Calculated properties

Formula & Symmetry & System & Theory & Result \\
\hline
Rb2HgF6 & Fm-3m, No. 225 & [001] axis strained uniaxially by -1.6% & r2SCAN & E_strain -0.196 meV/atom; longitudinal stress in uniaxial tension (+) or compression (−) 0.057 GPa \\
MoW & P4/nmm & - & HSE06 & density of states N(E) averaged over approximately EF ± 0.2 eV 0.402 states/eV per atom; average Fermi velocity 6.108 10⁵ m/s \\
Cd2FeO3Cl & P4/nmm & - & r²SCAN+D3(BJ) & ΔHf -1.27 eV atom⁻¹ \\
C6N6O3 & P21 & at 6 GPa & r²SCAN+D4 & atomic volume 10.2 Å^3/atom \\